Computed values

Q: What does r²SCAN give for Sc5Gd3O12 (space group Ia-3d)?
A: The highest phonon frequency is 742 cm-1, the mean phonon frequency is 336 cm-1, the Debye temperature of the mean phonon frequency is 644 K, the widest phonon gap is 53 cm-1, the zero point energy is 62.4 meV/atom and the isochoric specific heat at 298 K is 0.441 J/(g K).

Task: estimate the r²SCAN result for Cu2Sb (space group P4/nmm).
Answer: highest phonon frequency 208 cm-1, mean phonon frequency 124 cm-1, Debye temperature of the mean phonon frequency 238 K, widest phonon gap 0 cm-1, zero point energy 23.1 meV/atom and isochoric specific heat at 298 K 0.291 J/(g K)

Task: estimate the r²SCAN result for SrGeOS2 (space group P212121).
Answer: highest phonon frequency 835 cm-1, highest longitudinal phonon frequency at gamma 835 cm-1, mean phonon frequency 257 cm-1, Debye temperature of the mean phonon frequency 493 K, widest phonon gap 172 cm-1 and zero point energy 47.8 meV/atom

Q: What does r²SCAN give for UTm6O12 (space group R-3)?
A: The highest phonon frequency is 742 cm-1, the mean phonon frequency is 319 cm-1, the Debye temperature of the mean phonon frequency is 611 K, the widest phonon gap is 58 cm-1, the zero point energy is 59.3 meV/atom and the isochoric specific heat at 298 K is 0.263 J/(g K).